Relaxed structures from a DFT study of the reaction (O)2SiHCl* + H2O → (O)2SiH(OH)* + HCl (co-reactant's ligand exchange; following O-H* + SiHCl3 → O-SiHCl2* + HCl and then O-H* + O-SiHCl2* → (O)2SiHCl* + HCl; the grafted Si is bonded to two O of the surface) on amorphous SiO2 with 4.1 OH per nm²

They can include metastable forms, forms that only their symmetry keeps from distorting, and reference structures, such as a clean host or a free molecule. Many lattices were held, and may come from another functional. Learned potentials proposed many of the starting structures, and made any amorphous part.

A slab (1 Cl, 11 H, 60 O and 30 Si atoms), relaxed in r2SCAN+rVV10 with the first 34 atoms held:
102
Lattice="12.0481 0 0 -0.1842 12.0409 0 0 0 25" pbc="T T F"
H 6.495 8.504 6
H 1.397 2.37 6.221
H 5.891 4.253 6.189
H 11.44 11.547 6.236
O 0.269 11.59 6.618
O 0.771 2.226 6.933
O 8.161 3.645 7.092
H 10.634 4.226 7.212
Si 6.606 3.958 7.436
Si 6.571 8.685 7.449
Si 0.771 0.764 7.654
O 7.192 10.182 7.744
H 2.94 4.14 7.884
Si 9.444 3.98 8.027
O 5.941 2.668 8.148
O 7.549 7.546 8.092
O 5.076 8.57 8.086
O 2.237 0.405 8.21
O 6.488 5.182 8.481
O 9.145 0.083 8.704
O 11.695 0.874 8.784
O 9.067 5.368 8.81
O 3.884 10.753 8.875
O 9.703 2.679 8.951
Si 7.654 6.183 8.968
Si 7.948 10.878 9
Si 3.326 0.06 9.346
Si 10.2 1.178 9.301
Si 4.285 9.267 9.312
O 8.806 9.659 9.647
O 2.968 8.441 9.835
O 6.863 11.426 10.101
O 5.329 9.28 10.562
O 2.308 11.819 10.685
Si 3.012 4.296 9.332
O 3.005 5.893 9.463
O 4.473 1.164 9.66
Si 5.365 2.516 9.67
O 4.383 3.749 9.99
O 1.805 3.596 10.161
O 7.313 6.416 10.534
Si 2.851 7.022 10.577
O 6.528 2.621 10.813
O 10.343 1.087 10.903
Si 9.206 9.47 11.211
O 1.411 6.794 11.292
O 10.696 9.985 11.484
O 11.728 3.268 11.556
O 4.138 7.028 11.579
Si 1.297 3.315 11.678
O 9.002 7.955 11.703
Si 7.111 11.482 11.705
O 9.044 3.175 11.774
Si 10.452 2.352 11.92
Si 4.959 8.404 11.913
Si 7.61 2.433 12.012
Si 7.652 7.087 11.957
Si 2.015 0.287 12.143
O 7.954 0.857 12.059
O 8.191 10.36 12.102
O 1.957 1.921 12.221
O 0.335 11.794 12.369
O 6.408 8 12.493
O 1.679 4.579 12.655
O 5.867 11.294 12.719
Si 1.178 6.132 12.762
O 3.961 9.258 12.848
Si 11.435 10.573 12.797
O 7.94 6.049 13.161
O 0.256 9.323 13.34
O 2.775 11.631 13.267
O 10.713 1.817 13.413
O 11.708 6.173 13.354
O 7.143 2.773 13.528
O 1.968 7.179 13.735
O 10.352 11.208 13.848
Si 3.377 10.285 13.959
Si 1.184 8.474 14.371
Si 5.969 11.253 14.371
Si 10.318 0.666 14.481
H 8.026 10.357 14.465
Si 8.272 6.492 14.698
O 9.694 7.296 14.674
Si 11.18 6.683 14.824
O 6.255 0.711 14.926
O 8.778 0.979 14.865
Si 7.394 1.848 14.867
O 2.291 9.516 14.891
O 7.149 10.237 14.852
O 4.587 10.669 14.938
H 7.027 8.302 15.215
O 7.12 7.353 15.399
O 0.143 7.808 15.425
O 8.506 5.128 15.568
O 11.293 0.692 15.766
O 11.112 5.415 15.834
H 7.226 3.719 16.031
O 7.275 2.767 16.18
H 10.025 3.169 16.156
H 11.251 1.441 16.365
Si 9.821 4.597 16.387
Cl 9.576 4.917 18.366

A slab (1 Cl, 11 H, 60 O and 30 Si atoms), relaxed in r2SCAN+rVV10 with the first 34 atoms held:
102
Lattice="12.0481 0 0 -0.1842 12.0409 0 0 0 25" pbc="T T F"
H 6.495 8.504 6
H 1.397 2.37 6.221
H 5.891 4.253 6.189
H 11.44 11.547 6.236
O 0.269 11.59 6.618
O 0.771 2.226 6.933
O 8.161 3.645 7.092
H 10.634 4.226 7.212
Si 6.606 3.958 7.436
Si 6.571 8.685 7.449
Si 0.771 0.764 7.654
O 7.192 10.182 7.744
H 2.94 4.14 7.884
Si 9.444 3.98 8.027
O 5.941 2.668 8.148
O 7.549 7.546 8.092
O 5.076 8.57 8.086
O 2.237 0.405 8.21
O 6.488 5.182 8.481
O 9.145 0.083 8.704
O 11.695 0.874 8.784
O 9.067 5.368 8.81
O 3.884 10.753 8.875
O 9.703 2.679 8.951
Si 7.654 6.183 8.968
Si 7.948 10.878 9
Si 3.326 0.06 9.346
Si 10.2 1.178 9.301
Si 4.285 9.267 9.312
O 8.806 9.659 9.647
O 2.968 8.441 9.835
O 6.863 11.426 10.101
O 5.329 9.28 10.562
O 2.308 11.819 10.685
Si 3.011 4.297 9.333
O 3.004 5.893 9.464
O 4.473 1.164 9.661
Si 5.365 2.517 9.671
O 4.382 3.748 9.991
O 1.802 3.6 10.164
O 7.313 6.417 10.534
Si 2.851 7.022 10.579
O 6.527 2.622 10.817
O 10.343 1.085 10.903
Si 9.207 9.47 11.21
O 1.412 6.796 11.296
O 10.699 9.984 11.478
O 11.726 3.264 11.564
O 4.139 7.028 11.579
Si 1.295 3.315 11.681
O 9.003 7.956 11.703
Si 7.111 11.481 11.705
O 9.044 3.172 11.78
Si 10.451 2.345 11.925
Si 4.959 8.404 11.913
Si 7.609 2.432 12.015
Si 7.653 7.088 11.957
Si 2.016 0.289 12.143
O 7.953 0.856 12.059
O 8.195 10.361 12.101
O 1.96 1.923 12.223
O 0.336 11.797 12.366
O 6.408 8.001 12.493
O 1.674 4.579 12.659
O 5.869 11.29 12.721
Si 1.175 6.133 12.765
O 3.959 9.258 12.847
Si 11.442 10.569 12.788
O 7.939 6.049 13.16
O 0.269 9.32 13.323
O 2.775 11.634 13.268
O 10.712 1.804 13.415
O 11.703 6.181 13.354
O 7.147 2.768 13.535
O 1.969 7.174 13.742
O 10.361 11.196 13.847
Si 3.376 10.285 13.957
Si 1.186 8.476 14.367
Si 5.968 11.249 14.373
Si 10.319 0.651 14.481
H 8.028 10.362 14.494
Si 8.268 6.49 14.699
O 9.686 7.303 14.673
Si 11.175 6.695 14.823
O 6.252 0.708 14.928
O 8.776 0.952 14.861
Si 7.4 1.835 14.869
O 2.291 9.517 14.891
O 7.143 10.23 14.857
O 4.585 10.668 14.939
H 7.013 8.292 15.214
O 7.112 7.344 15.401
O 0.136 7.824 15.421
O 8.508 5.129 15.568
O 11.287 0.676 15.773
O 11.112 5.434 15.84
H 10.07 3.153 15.947
H 7.224 3.7 16.051
O 7.311 2.749 16.188
Si 9.84 4.546 16.321
H 11.181 1.373 16.424
Cl 9.613 4.663 18.325

A slab (12 H, 61 O and 30 Si atoms), relaxed in r2SCAN+rVV10 with the first 34 atoms held:
103
Lattice="12.0481 0 0 -0.1842 12.0409 0 0 0 25" pbc="T T F"
H 6.495 8.504 6
H 1.397 2.37 6.221
H 5.891 4.253 6.189
H 11.44 11.547 6.236
O 0.269 11.59 6.618
O 0.771 2.226 6.933
O 8.161 3.645 7.092
H 10.634 4.226 7.212
Si 6.606 3.958 7.436
Si 6.571 8.685 7.449
Si 0.771 0.764 7.654
O 7.192 10.182 7.744
H 2.94 4.14 7.884
Si 9.444 3.98 8.027
O 5.941 2.668 8.148
O 7.549 7.546 8.092
O 5.076 8.57 8.086
O 2.237 0.405 8.21
O 6.488 5.182 8.481
O 9.145 0.083 8.704
O 11.695 0.874 8.784
O 9.067 5.368 8.81
O 3.884 10.753 8.875
O 9.703 2.679 8.951
Si 7.654 6.183 8.968
Si 7.948 10.878 9
Si 3.326 0.06 9.346
Si 10.2 1.178 9.301
Si 4.285 9.267 9.312
O 8.806 9.659 9.647
O 2.968 8.441 9.835
O 6.863 11.426 10.101
O 5.329 9.28 10.562
O 2.308 11.819 10.685
Si 3.01 4.297 9.333
O 3.004 5.893 9.464
O 4.474 1.164 9.661
Si 5.363 2.518 9.667
O 4.382 3.749 9.99
O 1.805 3.598 10.166
O 7.324 6.408 10.542
Si 2.85 7.022 10.579
O 6.537 2.632 10.799
O 10.335 1.069 10.897
Si 9.204 9.474 11.216
O 1.413 6.797 11.297
O 10.688 9.991 11.512
O 11.725 3.253 11.552
O 4.139 7.028 11.579
Si 1.293 3.311 11.68
O 9.002 7.959 11.704
Si 7.106 11.484 11.704
O 9.057 3.161 11.793
Si 10.461 2.324 11.918
Si 4.96 8.404 11.913
Si 7.611 2.437 11.999
Si 7.656 7.087 11.966
Si 2.015 0.282 12.145
O 7.944 0.861 12.054
O 8.188 10.366 12.107
O 1.955 1.917 12.223
O 0.341 11.777 12.375
O 6.41 8.006 12.488
O 1.659 4.577 12.66
O 5.862 11.304 12.721
Si 1.168 6.134 12.765
Si 11.447 10.559 12.823
O 3.967 9.258 12.852
O 7.94 6.079 13.198
O 11.696 6.208 13.347
O 0.272 9.303 13.342
O 2.777 11.629 13.27
O 10.758 1.733 13.376
O 7.121 2.783 13.51
O 1.975 7.164 13.745
O 10.401 11.182 13.923
Si 3.377 10.282 13.962
Si 1.195 8.459 14.382
Si 5.959 11.271 14.371
Si 10.325 0.657 14.499
H 8.026 10.393 14.464
H 9.928 3.531 14.599
Si 8.251 6.56 14.737
O 9.692 7.336 14.685
O 8.761 0.958 14.809
Si 7.395 1.843 14.827
Si 11.172 6.7 14.83
O 6.234 0.734 14.927
O 2.3 9.507 14.898
O 7.152 10.274 14.86
O 4.585 10.677 14.943
H 7.028 8.404 15.203
O 7.104 7.454 15.398
O 0.153 7.804 15.441
O 8.447 5.229 15.662
O 11.209 0.806 15.837
Si 9.841 4.358 15.801
O 11.084 5.409 15.808
H 7.215 3.725 16.01
O 7.362 2.778 16.147
H 11.029 1.558 16.416
O 9.927 3.459 17.149
H 9.101 2.988 17.334

A slab (12 H, 61 O and 30 Si atoms), relaxed in r2SCAN+rVV10 with the first 34 atoms held:
103
Lattice="12.0481 0 0 -0.1842 12.0409 0 0 0 25" pbc="T T F"
H 6.495 8.504 6
H 1.397 2.37 6.221
H 5.891 4.253 6.189
H 11.44 11.547 6.236
O 0.269 11.59 6.618
O 0.771 2.226 6.933
O 8.161 3.645 7.092
H 10.634 4.226 7.212
Si 6.606 3.958 7.436
Si 6.571 8.685 7.449
Si 0.771 0.764 7.654
O 7.192 10.182 7.744
H 2.94 4.14 7.884
Si 9.444 3.98 8.027
O 5.941 2.668 8.148
O 7.549 7.546 8.092
O 5.076 8.57 8.086
O 2.237 0.405 8.21
O 6.488 5.182 8.481
O 9.145 0.083 8.704
O 11.695 0.874 8.784
O 9.067 5.368 8.81
O 3.884 10.753 8.875
O 9.703 2.679 8.951
Si 7.654 6.183 8.968
Si 7.948 10.878 9
Si 3.326 0.06 9.346
Si 10.2 1.178 9.301
Si 4.285 9.267 9.312
O 8.806 9.659 9.647
O 2.968 8.441 9.835
O 6.863 11.426 10.101
O 5.329 9.28 10.562
O 2.308 11.819 10.685
Si 3.011 4.297 9.334
O 2.994 5.893 9.475
O 4.473 1.165 9.662
Si 5.367 2.518 9.672
O 4.385 3.752 9.989
O 1.808 3.592 10.165
O 7.314 6.416 10.535
Si 2.846 7.025 10.587
O 6.531 2.627 10.818
O 10.348 1.081 10.899
Si 9.207 9.468 11.209
O 1.413 6.801 11.317
O 10.7 9.977 11.478
O 11.731 3.266 11.563
O 4.138 7.032 11.584
Si 1.3 3.314 11.683
O 9.004 7.954 11.699
Si 7.115 11.485 11.703
O 9.058 3.169 11.789
Si 10.463 2.339 11.921
Si 4.962 8.405 11.914
O 7.967 0.857 12.042
Si 7.62 2.431 12.011
Si 7.655 7.087 11.958
Si 2.016 0.286 12.143
O 8.194 10.361 12.104
O 1.957 1.918 12.225
O 0.339 11.782 12.367
O 6.413 8.007 12.489
O 1.682 4.575 12.661
O 5.874 11.315 12.728
Si 1.179 6.127 12.785
Si 11.456 10.547 12.787
O 3.972 9.264 12.854
O 7.942 6.058 13.166
O 0.294 9.3 13.306
O 2.777 11.635 13.269
O 10.746 1.762 13.392
O 11.715 6.175 13.39
O 7.162 2.752 13.536
O 1.984 7.163 13.762
O 10.386 11.155 13.871
Si 3.381 10.29 13.96
Si 1.199 8.467 14.371
H 8.006 10.334 14.408
Si 5.971 11.266 14.379
Si 10.344 0.634 14.466
Si 8.269 6.513 14.707
O 9.691 7.324 14.663
O 8.786 0.894 14.821
O 7.15 10.242 14.847
Si 7.44 1.817 14.861
Si 11.172 6.703 14.855
O 2.295 9.522 14.894
O 4.586 10.686 14.944
O 6.266 0.717 14.958
H 7.022 8.334 15.192
H 10.091 3.262 15.25
O 7.112 7.387 15.386
O 0.139 7.844 15.431
O 8.487 5.168 15.589
O 11.305 0.851 15.747
O 11.088 5.474 15.898
H 7.32 3.704 16.003
Si 9.864 4.417 16.111
O 7.416 2.755 16.174
H 11.382 0.156 16.403
O 9.781 4.055 17.681
H 9.131 3.386 17.917

A slab (12 H, 61 O and 30 Si atoms), relaxed in r2SCAN+rVV10 with the first 34 atoms held:
103
Lattice="12.0481 0 0 -0.1842 12.0409 0 0 0 25" pbc="T T F"
H 6.495 8.504 6
H 1.397 2.37 6.221
H 5.891 4.253 6.189
H 11.44 11.547 6.236
O 0.269 11.59 6.618
O 0.771 2.226 6.933
O 8.161 3.645 7.092
H 10.634 4.226 7.212
Si 6.606 3.958 7.436
Si 6.571 8.685 7.449
Si 0.771 0.764 7.654
O 7.192 10.182 7.744
H 2.94 4.14 7.884
Si 9.444 3.98 8.027
O 5.941 2.668 8.148
O 7.549 7.546 8.092
O 5.076 8.57 8.086
O 2.237 0.405 8.21
O 6.488 5.182 8.481
O 9.145 0.083 8.704
O 11.695 0.874 8.784
O 9.067 5.368 8.81
O 3.884 10.753 8.875
O 9.703 2.679 8.951
Si 7.654 6.183 8.968
Si 7.948 10.878 9
Si 3.326 0.06 9.346
Si 10.2 1.178 9.301
Si 4.285 9.267 9.312
O 8.806 9.659 9.647
O 2.968 8.441 9.835
O 6.863 11.426 10.101
O 5.329 9.28 10.562
O 2.308 11.819 10.685
Si 2.999 4.301 9.338
O 2.994 5.896 9.49
O 4.474 1.163 9.66
Si 5.36 2.519 9.668
O 4.37 3.745 9.989
O 1.786 3.616 10.175
O 7.296 6.467 10.511
Si 2.851 7.032 10.598
O 6.524 2.635 10.81
O 10.349 1.078 10.896
Si 9.198 9.476 11.213
O 1.422 6.824 11.339
O 10.694 9.99 11.452
O 11.724 3.261 11.606
O 4.137 7.045 11.6
Si 1.292 3.329 11.697
O 9.007 7.964 11.734
Si 7.104 11.496 11.708
O 9.053 3.169 11.755
Si 10.448 2.327 11.929
Si 7.667 7.076 11.949
Si 4.98 8.41 11.93
O 7.962 0.869 12.04
Si 7.616 2.442 11.997
Si 2.01 0.304 12.134
O 8.175 10.36 12.104
O 1.972 1.938 12.224
O 0.32 11.83 12.337
O 6.415 7.951 12.53
O 1.673 4.595 12.676
Si 11.459 10.575 12.748
O 5.868 11.35 12.739
Si 1.18 6.15 12.801
O 4.011 9.275 12.887
O 7.983 5.893 12.995
O 0.348 9.346 13.226
O 2.76 11.64 13.255
O 10.69 1.727 13.394
O 11.711 6.209 13.396
O 7.156 2.793 13.516
O 1.957 7.183 13.808
O 10.38 11.137 13.838
Si 3.388 10.32 13.967
Si 8.646 5.707 14.45
Si 1.18 8.528 14.352
H 7.954 10.296 14.409
Si 5.963 11.334 14.399
Si 10.311 0.585 14.478
O 9.544 4.357 14.555
O 8.765 0.921 14.83
O 9.624 6.982 14.766
Si 7.444 1.869 14.85
H 11.903 3.304 14.871
Si 11.221 6.703 14.901
O 2.298 9.545 14.894
O 7.128 10.338 14.903
O 6.234 0.807 14.95
O 4.563 10.77 14.956
O 0.044 7.981 15.384
Si 10.826 4.023 15.543
O 7.488 5.54 15.589
H 6.835 6.238 15.7
O 11.237 0.636 15.791
H 7.285 3.762 16.039
O 11.422 5.489 15.962
O 7.526 2.825 16.155
H 11.055 1.362 16.407
H 9.326 3.013 16.841
O 10.294 3.134 16.794

A slab (1 Cl, 13 H, 61 O and 30 Si atoms), relaxed in r2SCAN+rVV10 with the first 34 atoms held:
105
Lattice="12.0481 0 0 -0.1842 12.0409 0 0 0 25" pbc="T T F"
H 6.495 8.504 6
H 1.397 2.37 6.221
H 5.891 4.253 6.189
H 11.44 11.547 6.236
O 0.269 11.59 6.618
O 0.771 2.226 6.933
O 8.161 3.645 7.092
H 10.634 4.226 7.212
Si 6.606 3.958 7.436
Si 6.571 8.685 7.449
Si 0.771 0.764 7.654
O 7.192 10.182 7.744
H 2.94 4.14 7.884
Si 9.444 3.98 8.027
O 5.941 2.668 8.148
O 7.549 7.546 8.092
O 5.076 8.57 8.086
O 2.237 0.405 8.21
O 6.488 5.182 8.481
O 9.145 0.083 8.704
O 11.695 0.874 8.784
O 9.067 5.368 8.81
O 3.884 10.753 8.875
O 9.703 2.679 8.951
Si 7.654 6.183 8.968
Si 7.948 10.878 9
Si 3.326 0.06 9.346
Si 10.2 1.178 9.301
Si 4.285 9.267 9.312
O 8.806 9.659 9.647
O 2.968 8.441 9.835
O 6.863 11.426 10.101
O 5.329 9.28 10.562
O 2.308 11.819 10.685
Si 3.018 4.298 9.33
O 3.019 5.895 9.458
O 4.472 1.163 9.659
Si 5.363 2.514 9.664
O 4.387 3.749 9.991
O 1.811 3.601 10.158
O 7.325 6.402 10.544
Si 2.851 7.02 10.573
O 6.541 2.615 10.786
O 10.352 1.093 10.903
Si 9.194 9.468 11.216
O 1.407 6.788 11.276
O 11.736 3.279 11.546
O 10.678 9.996 11.504
O 4.132 7.031 11.583
Si 1.304 3.319 11.674
O 8.998 7.952 11.711
Si 7.11 11.491 11.703
O 9.051 3.186 11.754
Si 10.46 2.366 11.91
Si 4.959 8.403 11.913
O 7.972 0.861 12.044
Si 7.622 2.436 11.979
Si 7.654 7.074 11.972
Si 2.01 0.288 12.141
O 8.172 10.353 12.106
O 1.959 1.923 12.218
O 0.328 11.801 12.369
O 6.406 7.993 12.492
O 1.689 4.582 12.651
O 5.863 11.334 12.723
Si 1.177 6.133 12.75
Si 11.422 10.589 12.811
O 3.976 9.266 12.854
O 7.933 6.059 13.205
O 11.708 6.167 13.342
O 2.766 11.63 13.268
O 10.717 1.842 13.407
O 0.239 9.341 13.363
O 7.126 2.789 13.48
O 1.965 7.192 13.712
O 10.346 11.241 13.864
Si 3.375 10.288 13.96
Si 1.179 8.475 14.37
Si 5.956 11.296 14.373
Si 10.303 0.705 14.479
H 8.027 10.428 14.482
Si 8.26 6.553 14.732
O 9.703 7.316 14.672
O 8.757 1.024 14.842
Si 7.37 1.887 14.829
Si 11.179 6.667 14.814
O 6.23 0.755 14.936
O 2.294 9.511 14.891
O 7.148 10.296 14.86
O 4.581 10.694 14.94
H 7.038 8.412 15.173
O 7.121 7.466 15.385
O 0.151 7.787 15.421
O 8.468 5.251 15.715
O 11.247 0.754 15.787
O 11.073 5.388 15.805
H 7.488 3.791 15.937
O 7.23 2.864 16.097
H 11.178 1.502 16.384
Si 9.761 5.043 16.73
H 9.876 3.656 17.167
H 7.187 3.491 18.013
Cl 9.765 6.416 18.227
O 7.697 4.169 18.477
H 7.063 4.844 18.739

A slab (1 Cl, 13 H, 61 O and 30 Si atoms), relaxed in r2SCAN+rVV10 with the first 34 atoms held:
105
Lattice="12.0481 0 0 -0.1842 12.0409 0 0 0 25" pbc="T T F"
H 6.495 8.504 6
H 1.397 2.37 6.221
H 5.891 4.253 6.189
H 11.44 11.547 6.236
O 0.269 11.59 6.618
O 0.771 2.226 6.933
O 8.161 3.645 7.092
H 10.634 4.226 7.212
Si 6.606 3.958 7.436
Si 6.571 8.685 7.449
Si 0.771 0.764 7.654
O 7.192 10.182 7.744
H 2.94 4.14 7.884
Si 9.444 3.98 8.027
O 5.941 2.668 8.148
O 7.549 7.546 8.092
O 5.076 8.57 8.086
O 2.237 0.405 8.21
O 6.488 5.182 8.481
O 9.145 0.083 8.704
O 11.695 0.874 8.784
O 9.067 5.368 8.81
O 3.884 10.753 8.875
O 9.703 2.679 8.951
Si 7.654 6.183 8.968
Si 7.948 10.878 9
Si 3.326 0.06 9.346
Si 10.2 1.178 9.301
Si 4.285 9.267 9.312
O 8.806 9.659 9.647
O 2.968 8.441 9.835
O 6.863 11.426 10.101
O 5.329 9.28 10.562
O 2.308 11.819 10.685
Si 3.01 4.302 9.336
O 2.993 5.896 9.482
O 4.472 1.165 9.661
Si 5.363 2.518 9.667
O 4.385 3.753 9.988
O 1.807 3.602 10.17
O 7.315 6.416 10.535
Si 2.842 7.029 10.595
O 6.535 2.618 10.804
O 10.348 1.08 10.898
Si 9.21 9.465 11.208
O 1.409 6.808 11.327
O 10.699 9.987 11.472
O 11.731 3.268 11.562
O 4.135 7.037 11.591
Si 1.299 3.324 11.688
O 9.01 7.95 11.696
Si 7.119 11.479 11.704
O 9.058 3.169 11.774
Si 10.465 2.338 11.918
Si 4.968 8.406 11.918
O 7.973 0.852 12.049
Si 7.626 2.425 11.988
Si 7.663 7.079 11.961
Si 2.017 0.295 12.142
O 8.189 10.349 12.102
O 1.963 1.929 12.225
O 0.336 11.803 12.366
O 6.417 7.995 12.496
O 1.669 4.588 12.67
O 5.884 11.317 12.736
Si 1.172 6.142 12.8
Si 11.446 10.57 12.783
O 3.985 9.272 12.859
O 7.959 6.035 13.154
O 0.296 9.329 13.295
O 2.788 11.647 13.261
O 10.733 1.77 13.39
O 11.71 6.186 13.417
O 7.15 2.752 13.509
O 1.971 7.188 13.771
O 10.353 11.178 13.841
Si 3.389 10.305 13.958
Si 1.195 8.505 14.371
H 8.017 10.293 14.434
Si 5.985 11.25 14.385
Si 10.361 0.639 14.486
O 9.676 7.355 14.648
Si 8.32 6.438 14.703
Si 7.43 1.823 14.828
O 8.813 0.977 14.885
Si 11.163 6.765 14.863
O 2.302 9.544 14.891
O 7.153 10.224 14.861
O 4.591 10.696 14.947
O 6.288 0.706 14.968
H 10.132 3.232 15.171
H 6.994 8.168 15.258
O 7.125 7.225 15.437
O 0.126 7.905 15.431
O 8.649 5.083 15.527
H 7.326 3.792 15.74
O 11.337 0.653 15.753
O 11.1 5.575 15.953
O 7.286 2.874 16.083
Si 10.071 4.326 16.127
H 11.482 1.461 16.28
H 8.274 3.347 17.212
Cl 11.692 3.278 17.419
O 9.072 3.87 17.573
H 9.642 3.312 18.141

A slab (1 Cl, 13 H, 61 O and 30 Si atoms), relaxed in r2SCAN+rVV10 with the first 34 atoms held:
105
Lattice="12.0481 0 0 -0.1842 12.0409 0 0 0 25" pbc="T T F"
H 6.495 8.504 6
H 1.397 2.37 6.221
H 5.891 4.253 6.189
H 11.44 11.547 6.236
O 0.269 11.59 6.618
O 0.771 2.226 6.933
O 8.161 3.645 7.092
H 10.634 4.226 7.212
Si 6.606 3.958 7.436
Si 6.571 8.685 7.449
Si 0.771 0.764 7.654
O 7.192 10.182 7.744
H 2.94 4.14 7.884
Si 9.444 3.98 8.027
O 5.941 2.668 8.148
O 7.549 7.546 8.092
O 5.076 8.57 8.086
O 2.237 0.405 8.21
O 6.488 5.182 8.481
O 9.145 0.083 8.704
O 11.695 0.874 8.784
O 9.067 5.368 8.81
O 3.884 10.753 8.875
O 9.703 2.679 8.951
Si 7.654 6.183 8.968
Si 7.948 10.878 9
Si 3.326 0.06 9.346
Si 10.2 1.178 9.301
Si 4.285 9.267 9.312
O 8.806 9.659 9.647
O 2.968 8.441 9.835
O 6.863 11.426 10.101
O 5.329 9.28 10.562
O 2.308 11.819 10.685
Si 3.011 4.295 9.335
O 2.991 5.891 9.476
O 4.474 1.165 9.661
Si 5.368 2.517 9.675
O 4.388 3.753 9.989
O 1.81 3.585 10.165
O 7.31 6.412 10.534
Si 2.844 7.025 10.588
O 6.528 2.622 10.829
O 10.343 1.073 10.899
Si 9.212 9.464 11.206
O 1.41 6.801 11.316
O 10.711 9.959 11.467
O 11.729 3.257 11.56
O 4.137 7.031 11.583
Si 1.297 3.308 11.681
O 9.004 7.949 11.692
Si 7.118 11.478 11.704
O 9.059 3.163 11.784
Si 10.463 2.329 11.922
Si 4.959 8.407 11.913
Si 7.622 2.427 12.018
Si 7.651 7.09 11.953
Si 2.013 0.28 12.145
O 7.962 0.852 12.06
O 8.201 10.358 12.097
O 1.951 1.913 12.228
O 0.339 11.771 12.365
O 6.411 8.01 12.485
O 1.674 4.573 12.658
O 5.876 11.302 12.725
Si 1.174 6.126 12.783
Si 11.451 10.536 12.783
O 3.968 9.262 12.853
O 7.933 6.065 13.167
O 0.284 9.291 13.316
O 2.777 11.632 13.27
O 10.74 1.757 13.395
O 11.707 6.168 13.386
O 7.188 2.755 13.553
O 1.977 7.159 13.762
O 10.357 11.147 13.833
Si 3.38 10.288 13.962
Si 1.195 8.464 14.38
Si 5.976 11.26 14.375
Si 10.374 0.608 14.475
H 8.039 10.373 14.489
Si 8.249 6.55 14.699
O 9.685 7.333 14.659
Si 11.163 6.707 14.846
O 6.29 0.714 14.946
O 8.828 0.908 14.873
Si 7.472 1.806 14.867
O 2.298 9.514 14.895
O 7.153 10.24 14.854
O 4.59 10.686 14.94
H 10.04 3.283 15.18
H 7.027 8.387 15.188
O 7.098 7.434 15.367
O 0.14 7.825 15.437
O 8.437 5.207 15.6
O 11.373 0.597 15.727
O 11.052 5.464 15.882
H 7.149 3.649 16.049
Si 9.805 4.433 16.048
O 7.462 2.746 16.19
H 11.609 1.362 16.27
O 9.757 4.002 17.625
H 9.044 3.385 17.837
Cl 0.496 2.704 17.867
H 11.397 3.315 17.998

A slab (1 Cl, 13 H, 61 O and 30 Si atoms), relaxed in r2SCAN+rVV10 with the first 34 atoms held:
105
Lattice="12.0481 0 0 -0.1842 12.0409 0 0 0 25" pbc="T T F"
H 6.495 8.504 6
H 1.397 2.37 6.221
H 5.891 4.253 6.189
H 11.44 11.547 6.236
O 0.269 11.59 6.618
O 0.771 2.226 6.933
O 8.161 3.645 7.092
H 10.634 4.226 7.212
Si 6.606 3.958 7.436
Si 6.571 8.685 7.449
Si 0.771 0.764 7.654
O 7.192 10.182 7.744
H 2.94 4.14 7.884
Si 9.444 3.98 8.027
O 5.941 2.668 8.148
O 7.549 7.546 8.092
O 5.076 8.57 8.086
O 2.237 0.405 8.21
O 6.488 5.182 8.481
O 9.145 0.083 8.704
O 11.695 0.874 8.784
O 9.067 5.368 8.81
O 3.884 10.753 8.875
O 9.703 2.679 8.951
Si 7.654 6.183 8.968
Si 7.948 10.878 9
Si 3.326 0.06 9.346
Si 10.2 1.178 9.301
Si 4.285 9.267 9.312
O 8.806 9.659 9.647
O 2.968 8.441 9.835
O 6.863 11.426 10.101
O 5.329 9.28 10.562
O 2.308 11.819 10.685
Si 3.023 4.3 9.329
O 3.024 5.896 9.451
O 4.47 1.165 9.659
Si 5.368 2.514 9.671
O 4.39 3.75 9.991
O 1.815 3.606 10.164
O 7.315 6.415 10.535
Si 2.858 7.018 10.57
O 6.523 2.614 10.819
O 10.347 1.092 10.901
Si 9.203 9.472 11.213
O 1.415 6.769 11.275
O 11.723 3.283 11.531
O 10.689 9.994 11.501
O 4.138 7.028 11.58
O 9.035 3.185 11.749
Si 1.289 3.314 11.668
O 9.005 7.954 11.703
Si 7.111 11.483 11.706
Si 10.444 2.368 11.904
Si 4.961 8.405 11.913
Si 7.612 2.431 12.013
Si 7.655 7.086 11.958
Si 2.009 0.281 12.144
O 7.961 0.856 12.055
O 8.182 10.354 12.1
O 1.943 1.921 12.231
O 0.332 11.79 12.381
O 6.408 7.995 12.493
O 1.673 4.565 12.673
Si 1.176 6.129 12.75
O 5.867 11.297 12.721
O 3.96 9.259 12.844
Si 11.413 10.586 12.823
O 7.946 6.047 13.162
O 11.707 6.16 13.342
O 2.775 11.634 13.269
O 10.705 1.854 13.396
O 0.224 9.327 13.372
O 7.16 2.77 13.531
O 1.961 7.184 13.716
O 10.335 11.238 13.864
Si 3.379 10.284 13.958
Si 1.176 8.473 14.374
Si 5.975 11.255 14.374
Si 10.351 0.716 14.497
H 8.053 10.423 14.566
Si 8.27 6.482 14.703
O 9.701 7.276 14.691
Si 11.184 6.661 14.816
O 6.268 0.711 14.926
O 8.797 0.985 14.881
Si 7.41 1.847 14.877
H 1.571 3.08 14.919
O 2.29 9.511 14.884
O 7.151 10.236 14.857
O 4.591 10.668 14.935
H 7.039 8.303 15.214
O 7.124 7.352 15.398
O 0.155 7.772 15.429
O 0.912 3.033 15.62
H 0.453 3.885 15.605
O 8.509 5.12 15.574
O 11.346 0.843 15.743
H 11.942 1.624 15.764
O 11.125 5.355 15.794
H 7.26 3.727 16.021
O 7.248 2.775 16.177
H 9.977 3.216 16.471
Si 9.8 4.665 16.479
Cl 9.567 5.353 18.364
